DFT results

[r²SCAN] PdSn [No. 194], (20-21)-oriented surface: surface energy = 0.97 J/m2